{"compound": "gas-phase dissociative ionization e⁻ + SiCl3(OSiMe3) → SiCl3 + OSiMe3⁺ (rearranged) + 2 e⁻", "method": "r2SCAN-D4//ωB97X-D3(BJ)", "remark": "not checked against measurements", "0 K thermochemical threshold energy [eV]": 11.68}
{"compound": "amorphous 4:1:1 indium-gallium-zinc oxide", "system": "O atom (bonded to 3 In and 1 Ga; 2.66 Å from the defect) at an O vacancy holding one H (charge +1; as H on metal; the missing O was bonded to 2 In, 1 Ga and 1 Zn; nearest metals Ga at 2.0 Å, Zn at 2.2 Å, In at 2.4 Å, In at 2.6 Å and In at 2.8 Å)", "method": "LAK on r2SCAN geometries", "remark": "such values missed their lab check; a learned potential made the glass; the sign means little, as η is near 1", "C_Q(¹⁷O) [MHz]": -1.67}
{"compound": "amorphous 5:1:6 indium-gallium-zinc oxide", "system": "Zn atom (neighbours O at 1.96, 1.99 and 2.01 Å; H at 1.75 Å; nearest metal Zn at 3.23 Å; 1.75 Å from the defect) at an O vacancy holding one H (charge +1; as H on metal; the missing O was bonded to 1 In, 1 Ga and 2 Zn; nearest metals Zn at 1.9 Å, In at 2.0 Å, Ga at 2.9 Å, Zn at 3.5 Å and Zn at 3.6 Å)", "method": "HSE06 ΔSCF on r2SCAN geometries", "remark": "not checked against measurements; a learned potential made the glass; includes a lasting rearrangement of the glass; without the cell's charged background, about 0.2 eV higher per unit of positive charge", "Zn 2p core-level binding energy shift relative to the Zn average in the defect-free film [eV]": 0.17}
{"compound": "SiCH2CHCH2(ads) → CH2CHCH2(ads) + Si(ads) on Si-terminated NiSi2(111)", "method": "harmonic transition-state theory on RPBE//rev-vdW-DF2", "log10 of the forward rate constant in s⁻¹ at 200 °C": 6.1, "log10 of the forward rate constant in s⁻¹ at 300 °C": 7.5, "log10 of the forward rate constant in s⁻¹ at 400 °C": 8.4, "log₁₀(k_−1/s⁻¹), reverse step, per site with θ = 1 for each reacting adsorbate, T = 300 °C": 6.4}
{"compound": "Mo(C6H6)2* on Si-terminated t-MoSi2(112)", "method": "rev-vdW-DF2", "remark": "this method missed its lab check on binding energies", "harmonic ΔG_ads at 200 °C, 10 Pa [eV]": 0.27, "harmonic ΔG_ads at 300 °C, 10 Pa [eV]": 0.53, "harmonic ΔG_ads at 400 °C, 10 Pa [eV]": 0.79}
{"compound": "H_i near the HfO2/SiO2/Si0.75Ge0.25(001) interface (Si0.75Ge0.25 strained to Si)", "system": "0.6 Å into the amorphous SiO2 from interface 4, the lower (001) face of Si0.75Ge0.25 against SiO2, bonded to 2 Si at charge +1, bonded to 1 Si at charge -1", "method": "TASK", "remark": "one site in one model; a metastable level in HSE06; its depth differs with its charge; the same calculation in HSE06 missed its lab check", "ε(+1/-1) − E_VBM, Si0.75Ge0.25 [eV]": 0.15}
{"compound": "CoSi2", "space_group": "#225", "system": "CaF2-type, under pure shear stress on (111) along [-1-12]", "method": "r²SCAN", "remark": "past the peak, where the crystal may have given way; past the first instability in r2SCAN", "separation of the neighboring silicon atoms pulled apart most when sheared to 42.9% strain [angstrom]": 3.771}
{"compound": "Ru(EtCp)2 adsorbed on Ru(0001)", "method": "rev-vdW-DF2", "remark": "this method missed its lab check on binding energies", "harmonic ΔG_ads at 200 °C, 10 Pa [eV]": -0.14, "harmonic ΔG_ads at 300 °C, 10 Pa [eV]": 0.13, "harmonic ΔG_ads at 400 °C, 10 Pa [eV]": 0.41}
{"compound": "Si-doped rutile TiO2 (1 Si replacing Ti in 8 formula units)", "system": "(110) film with in-plane lattice parameters fixed to those of RuO2, P1 symmetry, ideal rutile axes ordered a ≤ b", "method": "LDA", "remark": "not checked against measurements; for one orientation of the dopants", "lattice parameter along the a axis [angstrom]": 4.423, "lattice parameter b [angstrom]": 4.424, "unit-cell dimension c [angstrom]": 3.077, "formula unit volume V_fu [Å³]": 30.11, "maximum deviation of the cell angles from 90° [degrees]": 0.2}
{"compound": "one Zn atom filling a single Ta vacancy 4.2 Å beneath the Si-terminated (10-12) facet of TaSi2", "method": "rev-vdW-DF2", "Zn z-coordinate relative to the top atoms of the clean slab (positive towards vacuum) [angstrom]": -4.05, "shift of Zn from its lattice site [angstrom]": 0.18, "closest zinc–silicon contact distance [angstrom]": 2.59, "closest zinc–tantalum contact distance [angstrom]": 3.00, "Zn Bader charge [e]": 0.27, "maximal displacement magnitude among host atoms [angstrom]": 0.17}
{"compound": "CBr2I⁺ + F + 2e⁻ channel in electron ionization of gaseous CFBr2I", "method": "PBE0-D3(BJ)//ωB97X-D3(BJ)", "0 K thermochemical threshold energy [eV]": 11.91}
{"compound": "4H-SiC", "system": "point defect W_i, 4H structure, spin-1/2 center with net charge +3 and roughly Cs symmetry", "method": "PBEsol on HSE06 geometries", "total spin population on the C atoms [electrons]": 0.46, "total spin population on the Si atoms [electrons]": 0.20, "total spin population on the W atoms [electrons]": 0.34}